{"formula": "PdPtNi", "sg": "P3m1", "case": "fixed CoPtNi cell", "xc": "GGA-PBEsol", "net magnetic moment μ [Bohr magnetons per atom]": 0.41}
{"formula": "Zr3V3C", "sg": "Fd-3m", "xc": "GGA-PBE", "net magnetic moment μ [Bohr magnetons per atom]": 0.00}
{"formula": "Sr3Ga2CrO8", "sg": "P21", "xc": "PBE+U", "net magnetic moment μ [Bohr magnetons per atom]": 0.00}
{"formula": "BaMnS3", "sg": "P63/mmc", "xc": "DFT-LDA", "net magnetic moment μ [Bohr magnetons per atom]": 0.58}